First-principles data

At the DFT-HSE06 level, Ag4TeO5 (I4/m) shows an electronic permittivity of 5.93, a refractive index of 2.44, a birefringence of 0.091, a reflectance below the gap of 0.175 and an electronic polarisability of 20.4 Å³ per formula unit.

At the r2SCAN+U level, Sr2YbMoO6 (P21/c) shows a volume of 14 Å³/atom.

At the DFT-r2SCAN level, SrHg3 (P63/mmc) shows a plasma energy of 5.3 eV, a root mean square Fermi speed of 0.75 ×10⁶ m/s, a coupling weighted logarithmic mean phonon energy of 4.0 meV, a coupling weighted root mean square phonon energy of 5.6 meV, a lambda times mean square phonon energy of 31 meV² and a phonon energy below which half of lambda lies of 4.3 meV.

At the DFT-r2SCAN level, Ba6Lu2W3O18 (R-3m) shows a mean phonon frequency (Ba) of 100 cm-1, a mean phonon frequency (Lu) of 147 cm-1, a mean phonon frequency (W) of 194 cm-1 and a mean phonon frequency (O) of 402 cm-1.

At the r2SCAN with spin–orbit coupling level, NaBeSb (P63/mmc) (remark: The undoped crystal's own electrons and holes change the coefficient by 10 μV/K or more up to 10¹⁸ per cm³ at 900 K, and the second set's often at heavier doping and lower temperature too. Those values hang on the gap, and on giving electrons and holes the same relaxation time. r2SCAN usually makes a gap too narrow. HSE06 gives these bands a gap of 1.28 eV) shows a undoped carriers of each sign (600 K) of 4.6e+15 per cm³ and a undoped carriers of each sign (900 K) of 2.5e+17 per cm³.

According to r2SCAN+rVV10, RbLiCl2 (Cmcm) has an energy above hull of 0.0 meV/atom, a cohesive energy of 3.48 eV/atom and a density of 2.60 g/cm³.

At the DFT-r2SCAN level, wurtzite BeO shows a rms displacement at 298 K (Be, c) of 0.064 Å, a rms displacement at 298 K (Be, perpendicular to c) of 0.063 Å, a rms displacement at 298 K (O, c) of 0.055 Å and a rms displacement at 298 K (O, perpendicular to c) of 0.055 Å.

According to DFT-r2SCAN, NaAlP2S6 (Fdd2) (calculated at 300 K) has a median free path (heat carriers) of 28 nm, a median speed (heat carriers) of 2.5 km/s and a median lifetime (heat carriers) of 9.5 ps.

At the r2SCAN with spin–orbit coupling level, holes in Li4NH (I41/a) shows a Seebeck coefficient at 300 K (doping 1e+18 per cm³) of 755 μV/K, a Seebeck coefficient at 300 K (doping 1e+19 per cm³) of 556 μV/K, a Seebeck coefficient at 300 K (doping 1e+20 per cm³) of 358 μV/K and a Seebeck coefficient at 300 K (doping 1e+21 per cm³) of 163 μV/K.

According to HSE06 with spin–orbit coupling, La2OTe2 (Ibam) has a undoped carriers of each sign (300 K) of 7.6e+13 per cm³, a undoped carriers of each sign (600 K) of 6.8e+16 per cm³ and a undoped carriers of each sign (900 K) of 9e+17 per cm³.

According to r2SCAN with spin–orbit coupling, RhSnTe (P21/c) (remark: The undoped crystal's own electrons and holes change the coefficient by 10 μV/K or more up to 10¹⁸ per cm³ at 300 K, up to 10¹⁹ at 600 K and up to 10²⁰ at 900 K, and the second set's often at heavier doping and lower temperature too. Those values hang on the gap, and on giving electrons and holes the same relaxation time. r2SCAN usually makes a gap too narrow. HSE06 gives these bands a gap of 0.49 eV) has a undoped Seebeck coefficient (best conducting, 300 K) of 229 μV/K, a undoped Seebeck coefficient (best conducting, 600 K) of 82 μV/K, a undoped Seebeck coefficient (best conducting, 900 K) of 57 μV/K, a undoped Seebeck coefficient (second, 300 K) of -66 μV/K, a undoped Seebeck coefficient (second, 600 K) of 41 μV/K and a undoped Seebeck coefficient (second, 900 K) of 20 μV/K.

At the DFT-HSE06 level, weberite Na2NiCrF7 shows an electronic permittivity of 2.14, a refractive index of 1.46, a birefringence of 0.019, a reflectance below the gap of 0.035 and an electronic polarisability of 8.90 Å³ per formula unit.

At the DFT-r2SCAN level, Ba2AlSbO6 (Fm-3m) shows a mean on site force constant (Ba) of 164 N/m, a mean on site force constant (Al) of 179 N/m, a mean on site force constant (Sb) of 536 N/m and a mean on site force constant (O) of 177 N/m.

At the r2SCAN+U level, Ruddlesden-Popper Sr3Fe2O6 shows a nearest neighbours (Fe–O) of 1.89 Å and a nearest neighbours (Sr–O) of 2.46 Å.

According to r2SCAN and r2SCAN+rVV10, Mg3In2S6 (R3) has a static dielectric constant of 8.

At the r2SCAN and r2SCAN+rVV10 level, γ-SeO2 (Pmc21) shows a refractive indices for light polarised (along a) of 2.165, a refractive indices for light polarised (along b) of 1.975 and a refractive indices for light polarised (along c) of 1.830. Experimentally, SeO2 (P42/mbc) has a refractive index of 1.76 (at 589 nm, in the basal plane) and a refractive index of 1.76 (at 589 nm).

At the r2SCAN with spin–orbit coupling level, electrons in LiZnSb (F-43m) (remark: The undoped crystal's own electrons and holes change the coefficient by 10 μV/K or more up to 10¹⁸ per cm³ at 900 K, and the second set's often at heavier doping and lower temperature too. Those values hang on the gap, and on giving electrons and holes the same relaxation time. r2SCAN usually makes a gap too narrow. HSE06 gives these bands a gap of 1.17 eV) shows a Seebeck coefficient at 900 K (doping 1e+18 per cm³) of -686 μV/K, a Seebeck coefficient at 900 K (doping 1e+19 per cm³) of -536 μV/K, a Seebeck coefficient at 900 K (doping 1e+20 per cm³) of -341 μV/K and a Seebeck coefficient at 900 K (doping 1e+21 per cm³) of -170 μV/K.

At the r2SCAN+U level, Cr4V2O9 (P-3c1) shows a vibrational free energy (50 K) of 76 meV/atom, a vibrational free energy (100 K) of 75 meV/atom, a vibrational free energy (200 K) of 70 meV/atom, a vibrational free energy (298 K) of 59 meV/atom, a vibrational free energy (600 K) of -11 meV/atom and a vibrational free energy (1000 K) of -157 meV/atom.

According to DFT-r2SCAN, SrBi2Ta2O9 (Aea2) has a mean electronic permittivity of 5.11. In the lab, SrBi2Ta2O9 (Cmc21) shows an electronic permittivity of 5.3.

According to DFT-r2SCAN, LiMgN (Pnma) (at 300 K) has a lattice thermal conductivity within one 100 nm grain (a) of 6.8 W/(m K), a lattice thermal conductivity within one 100 nm grain (b) of 7.5 W/(m K) and a lattice thermal conductivity within one 100 nm grain (c) of 8.0 W/(m K).

According to DFT-r2SCAN, beta-Ag2Te (P21/c) has a formation energy of -0.1 eV/atom. Measurements on it find a formation enthalpy of -37.2 kJ/mol (298 K).

According to HSE06 with spin–orbit coupling, holes in Sr3SbN (P63/mmc) has a Seebeck coefficient at 300 K (doping 1e+18 per cm³) of 323 μV/K, a Seebeck coefficient at 300 K (doping 1e+19 per cm³) of 147 μV/K and a Seebeck coefficient at 300 K (doping 1e+20 per cm³) of 51 μV/K.

According to DFT-HSE06, SrO2 (C2/c) has an electronic permittivity of 2.96, a refractive index of 1.72, a birefringence of 0.117, a reflectance below the gap of 0.070 and an electronic polarisability of 4.14 Å³ per formula unit.

According to r2SCAN with spin–orbit coupling, AgMgInSe3 (Cm) (remark: The undoped crystal's own electrons and holes change the coefficient by 10 μV/K or more up to 10¹⁸ per cm³ at 600 K and up to 10¹⁹ at 900 K, and the second set's often at heavier doping and lower temperature too. Those values hang on the gap, and on giving electrons and holes the same relaxation time. r2SCAN usually makes a gap too narrow. HSE06 gives these bands a gap of 1.21 eV) has a undoped conductivity over relaxation time (best conducting, 600 K) of 0.011 ×10¹⁸ per Ω m s, a undoped conductivity over relaxation time (best conducting, 900 K) of 0.17 ×10¹⁸ per Ω m s, a undoped conductivity over relaxation time (second, 600 K) of 0.0064 ×10¹⁸ per Ω m s, a undoped conductivity over relaxation time (second, 900 K) of 0.099 ×10¹⁸ per Ω m s, a undoped conductivity over relaxation time (third, 600 K) of 0.0054 ×10¹⁸ per Ω m s and a undoped conductivity over relaxation time (third, 900 K) of 0.083 ×10¹⁸ per Ω m s.